Computed values

- S on Si's site with added H near the interface of Si3N4 on Si(001), 3.3 Å into the Si from interface 1: HSE06 (remark: one site in one model; one charge is only metastable; this method missed its lab check) Et − Ev (+3/+1), Si -0.27 eV, Et − Ev (+2/+1), Si -0.74 eV
- N on the Si site near the interface of HfO2 on Si(001), depth 8.2 Å in the Si, lower (001) face against HfO2, interface 2: HISS (remark: one site in one model; the same calculation in HSE06 missed its lab check) Et − Ev (+1/0), Si 0.45 eV, Et − Ev (0/-1), Si 1.31 eV
- O dangling bond (backed by one Si) with added F near the interface of SiO2 on Si(001) (model 2), at a depth of 3.8 Å in amorphous SiO2 from interface 2: HISS (remark: one site in one model; one charge is only metastable; a lower structure may be missing; the passivant doesn't stay bonded at the defect; the defect moves or rebonds away from this site; its depth differs with its charge; the same calculation in HSE06 missed its lab check) Et − Ev (-1/-2), Si 1.58 eV
- an O vacancy near the interface of HfSiO4 on Si(001), 7.4 Å into the amorphous HfSiO4 from interface 2, the lower (001) face of Si against HfSiO4, at a site bonded to 1 Hf + 1 Si: r²SCAN (remark: one site in one model; not converged with the cell's size; a lower structure may be missing; the same calculation in HSE06 missed its lab check) Et − Ev (+2/0), Si 0.03 eV